| Compound | Space group | Theory | Result |
|---|---|---|---|
| NaTl3Cu4Te2O12 | C2/m | r2SCAN | bulk elastic modulus 68 GPa |
| CsTl5Br6 | C2/m | r2SCAN+rVV10 | average Cs Bader charge 0.83 e; average Tl Bader charge 0.67 e; average Br Bader charge -0.70 e |